DFT results

We ran r²SCAN on an O vacancy holding one H in amorphous In-Ga-Zn oxide (In:Ga:Zn = 3:2:1) (charge -1, with H bonded to Ga at 1.57 Å, Zn at 1.88 Å, and 2.42 Å from the nearest O) (remark: a learned potential made the glass; this method's wavenumbers just missed their lab check) and found that its highest harmonic wavenumber of H is 1908 cm-1 and its Bader charge of H is -0.43 e. We ran r²SCAN on an O vacancy holding one H in amorphous Ga-Zn oxide (Ga:Zn = 5:1) (charge +1, with H bonded to Ga at 1.55 Å, and 2.47 Å from the nearest O) (remark: a learned potential made the glass; this method's wavenumbers just missed their lab check) and found that its highest harmonic wavenumber of H is 1932 cm-1 and its Bader charge of H is -0.36 e. When hydrogen substituting for oxygen (H_O) in a-InGaZnO$_4$ at a low density of 5.24 g/cm³ (-1 charge state, H–Ga and H–Zn bond lengths 1.59 and 1.91 Å, shortest H···O distance 2.64 Å) is calculated with r²SCAN (remark: a learned potential made the glass; this method's wavenumbers just missed their lab check), the highest harmonic wavenumber of H is 1780 cm-1 and the Bader charge of H is -0.45 e. We ran r²SCAN on an O vacancy capturing one H in amorphous In-Ga-O (In:Ga = 1:2) (+1 charge state, H–Ga and H–In bond lengths 1.60 and 1.94 Å, shortest H···O distance 2.62 Å) (remark: a learned potential made the glass; this method's wavenumbers just missed their lab check) and found that its highest harmonic wavenumber of H is 1893 cm-1 and its Bader charge of H is -0.45 e.